First-principles data

Crystal	Space group	System	Functional	Remark	Result
Fe2Al3Si	Fd-3m	Ge substituting for Al, 1 in 12	PET-OMat-S (machine-learned potential)	-	substitution energy 0.9 eV
tetragonal Ta-V-Sn compound Ta3V4Sn	No. 123	neutral Ta vacancy (site 3 of 3), 32-atom cell	r2SCAN	-	mean outward shift of the defect site's first shell of neighbours -0.111 Å; largest shift of a host atom 0.114 Å
rhombohedral bismuth selenide (Bi3Se4)	No. 166	substitutional Ga impurity at the Bi site (site 2 of 2), 1 in 12	r²SCAN+D3(BJ)	-	substitution energy -0.6 eV
monoclinic In2Si2O7	No. 12	substitutional As impurity at the O site (site 3 of 3), 1 in 28	r²SCAN+D3(BJ)-ATM	-	net spin moment of the cell 1 μB; largest spin moment on one atom 0.265 μB
Si2Se	-	nanosheet	PBEsol	-	work function 4.7 eV
orthorhombic Au-Cu-Zn compound Au5Cu6Zn	No. 71	-	vdW-DF2	doubtful: it includes the strain energy of another functional's geometry	formation energy 0.1 eV/atom
hexagonal Mg-Pd-Ag compound Mg3Pd2Ag3 (10-10)	No. 189	12.6 Å film	r²SCAN+SOC	-	density of states within about 0.2 eV of the Fermi level 0.307 states/eV per atom
rhombohedral La-In compound La4In3	No. 148	-	HSEsol	-	density of states within about 0.4 eV of the Fermi level 0.778 states/eV per atom
Ga3AlSb4	C2221	In substituting for Al, 1 in 4	r2SCAN	-	lattice constant a 12.34 Å; lattice constant b 12.33 Å; lattice constant c 6.167 Å; mean distance from the doped site to its 4 nearest neighbours 2.796 Å; change in volume per atom 1.135 %
Hg3Se2Te	Cc	Sb substituting for Te, 1 in 6	r²SCAN+D4	-	calculated gap between filled and empty levels 0.000 eV
monoclinic calcium aluminum bismuth oxide (Ca2AlBiO6)	No. 14	(010) face, 5.6 Å film	TM	doubtful: it includes the strain energy of another functional's geometry	surface energy 1.3 J/m2
tetragonal niobium platinum silicide (Nb2PtSi2)	No. 127	-	r2SCAN	-	lattice constant a 6.357 Å; lattice constant c 3.741 Å
orthorhombic potassium copper niobium selenide (K2CuNbSe4)	No. 70	(100) face, 4.3 Å film	HSE06	doubtful: it includes the strain energy of another functional's geometry	surface energy 0.9 J/m2
CuAl2-type AgIn2 (100)	-	13.6 Å film	r²SCAN+SOC	-	density of states within about 0.2 eV of the Fermi level 0.423 states/eV per atom
monoclinic ordered W0.8Mo0.2Si2	No. 12	-	r2SCAN	-	volume 13 Å³/atom
RhPt2Bi4	-	(001) film, about 12 Å thick (on the ordered crystal's own axes), with Sn for the outermost Bi	HSE06	-	density of states within about 0.2 eV of the Fermi level 0.441 states/eV per atom
monoclinic rubidium zinc oxide (Rb2Zn3O4)	No. 15	neutral Zn vacancy (site 2 of 2), 36-atom cell	r2SCAN	-	mean outward shift of the defect site's first shell of neighbours 0.281 Å; largest shift of a host atom 0.371 Å
tetragonal Co-Pt-Pd compound Co2PtPd (100)	No. 129	5.3 Å film	GAM	-	density of states within about 0.2 eV of the Fermi level 1.089 states/eV per atom; spin polarisation near the Fermi level -72.34 %; largest spin moment on one atom 2.100 μB
tetragonal silver manganese tin sulfide (Ag2MnSnS4)	No. 82	substitutional Bi impurity at the Sn site, 1 in 4	PBEsol+U	doubtful	net spin moment of the cell 0.110 μB; largest spin moment on one atom 4.478 μB
trigonal Ti3VC2P2	No. 156	neutral P antisite on the C site (next to 3 Ti and 3 V), 32-atom cell, from the pure elements	PBEsol	-	formation energy 0.4 eV
Sr2AlNbO6	Fm-3m	Sb substituting for Nb, 1 in 4	r2SCAN	-	substitution energy 5.0 eV
MnAl	P4/mmm	Sb substituting for Al, 1 in 16	PBEsol	doubtful	net spin moment of the cell 35.95 μB
trigonal HfPt3Se6Te2	No. 156	-	r²SCAN+D3(BJ)	-	density of states within about 0.4 eV of the Fermi level 0.249 states/eV per atom
monoclinic Ta-Mo compound TaMo (100)	No. 12	4.0 Å film	r²SCAN+SOC	-	work function 4.2 eV